Computed values

With r2SCAN, we obtain for the (1 0 0) Ag5 Se4 Sr1 surface in Immm (8.4 Å thick film) an electron affinity χ of 4.15 eV. Calculations on the (0 0 1) Mn3 P1 surface in Cmcm (5.2 Å thick film) with r2SCAN+rVV10 (remark: not the ground state) yield a magnetic moment per atom of 2.83 μB/atom. With r2SCAN, we obtain for a neutral fluorine vacancy (VF) (site 2 of 3) in Ba1 F5 I1 Sn2 in Pmma (36-atom host supercell) a cell spin magnetic moment of 1 μ_B and a highest spin magnetic moment among all atomic sites of 0.054 μ_B. With SevenNet-l3i5 (machine-learned potential), we obtain for C2 Hf2 O1 S1 Zr2 in P2/m a Voigt–Reuss–Hill shear modulus of 72.56 GPa, a modulus of elasticity (Hill average) of 193.4 GPa, an ω_max(Γ) of the simulation cell of 610.5 1/cm, a ΔE_mix vs. R-3m Zr₄C₂SO and R-3m Hf₄C₂SO of 2.585 meV per atom, a Poisson's ratio (Voigt–Reuss–Hill average) of 0.333 and a vL (polycrystal) of 5.653 km/s. Calculations on C8 La1 in P6/mmm with MGGAC yield a density of states N(E) averaged over approximately EF ± 0.2 eV of 0.182 states/eV per atom. With rev-vdW-DF2, we obtain for the (1 0 0) Ga3 Pt1 Sr1 surface in Cmcm (12.6 Å thick film) (remark: doubtful: it includes the strain energy of another functional's geometry) a surface energy γ of 1.25 J/m2. With HISS, we obtain for Zr substituting for Sc in ScGe2 in C2/c (1 in 10) a density of states N(E) averaged over approximately EF ± 0.4 eV of 0.291 states/eV per atom. Calculations on a (101) film of Mg3RhAg2 (about 9 Å thick (on the ordered crystal's own axes)) with HSE12s+SOC yield an E_vac − EF of 3.79 eV.